Calculated properties

double perovskite AgCs₂AsCl₆
functional: r2SCAN+rVV10 shifted to the HSE06 gap
refractive index at long wavelengths: 2.16
electronic permittivity: 4.67
refractive index at 589 nm: 2.33
onset of direct absorption at 1 per μm: 3.23 eV
calculated onset above band gap: 1.18 eV
onset of direct absorption at 10 per μm: 3.23 eV